{"formula": "Pb2AlTaO6", "sg": "P4/mmm", "case": "(001) plane strained biaxially by +1%, remaining dimensions unchanged", "xc": "r2SCAN meta-GGA", "harmonic average of the effective mass of holes over crystal directions [m₀]": 0.505, "E(ε) − E(0) [meV/atom]": 3.005, "average in-plane normal stress (+ tensile, − compressive) [GPa]": 4.558}
{"formula": "silicon(IV) oxide", "sg": "Imma", "case": "(100) biaxial strain, ε = +0.8%", "xc": "r2SCAN meta-GGA", "remark": "doubtful", "harmonic average of the effective mass of holes over crystal directions [m₀]": 1.882}
{"formula": "Rb4GaVF12", "sg": "P-3m1", "case": "-1.5% uniaxial strain along [0001]", "xc": "DFT (PBEsol)", "remark": "doubtful", "harmonic average of the effective mass of holes over crystal directions [m₀]": 6.403}
{"formula": "KBiSn2O6", "sg": "Amm2", "xc": "DFT (PBE)", "harmonic average of the effective mass of holes over crystal directions [m₀]": 1.614}
{"formula": "scandium orthotantalate", "sg": "I-4m2", "xc": "DFT-LDA", "harmonic average of the effective mass of holes over crystal directions [m₀]": 1.642, "shear modulus (VRH average) [GPa]": 56.48, "Hill-averaged Young's modulus [GPa]": 154.0, "C11 [GPa]": 427.9, "C12 [GPa]": 107.2}
{"formula": "ZrSi5N8", "sg": "Pm", "xc": "DFT (PBE)", "harmonic average of the effective mass of holes over crystal directions [m₀]": 1.230}
{"formula": "Li5PS4Cl2", "sg": "Amm2", "case": "ε_[010] = -0.75%, uniaxial", "xc": "DFT-LDA", "harmonic average of the effective mass of holes over crystal directions [m₀]": 1.267, "E(ε) − E(0) [meV/atom]": 0.203, "σ (uniaxial, tension positive) [GPa]": -0.336}
{"formula": "Cs2PtC2", "sg": "P-3m1", "case": "(10-10) biaxial strain, ε = -2.25%", "xc": "GLLB-SC", "remark": "doubtful", "harmonic average of the effective mass of holes over crystal directions [m₀]": 0.482}